{"formula": "Ag1 Al1 Se4 Si1", "sg": "I-4, #82", "xc": "MACE-MPA-0 (machine-learned potential)", "ΔEf [eV/atom]": -0.54}
{"formula": "BaSr2Lu4O9", "sg": "R32", "xc": "BEEF-vdW", "remark": "doubtful: it includes the strain energy of another functional's geometry", "ΔEf [eV/atom]": -3.29}
{"formula": "C1 O1 Ti4", "sg": "I4_1md, #109", "xc": "LDA", "remark": "doubtful: it includes the strain energy of another functional's geometry", "ΔEf [eV/atom]": -1.50}
{"formula": "Ca4 Mg1 S5", "sg": "Immm, #71", "xc": "mBEEF", "ΔEf [eV/atom]": -2.21}